ωB97M-V//r2SCAN+rVV10 predicts that Ta(NMe2)5 adsorbed on α-cristobalite SiO2(101) with 2.4 OSiMe3 and 2.4 OH per nm² (molecular adsorbate, areal density 0.61 nm⁻²) (remark: not checked against measurements; one of several forms of this termination) has an adsorption energy (negative if bound) of -0.82 eV.
rev-vdW-DF2//r2SCAN+rVV10 predicts that adsorbed N2 on Si(110):H with every surface Si site bearing one H (molecular adsorbate, areal density 0.80 nm⁻²) (remark: not checked against measurements) has an adsorption energy (negative if bound) of -0.08 eV.
RPBE-D3//r2SCAN+rVV10 predicts that EtOH adsorbed on bare monoclinic HfO2(001) (molecular adsorbate, areal density 0.95 nm⁻²) (remark: the surface is metastable, as it has a lower form; at best metastable, as a reacted form is lower in r2SCAN+rVV10) has an adsorption energy (negative if bound) of -1.35 eV.
r2SCAN+rVV10 gives InMe2(OiPr) adsorbed on hydroxylated α-Al2O3(0001), with 15.3 bridging OH per nm² (coverage 0.73 per nm², intact) (remark: not checked against measurements; counts from the monomer, though the vapour can be largely dimers) an adsorption energy (negative if bound) of -2.04 eV.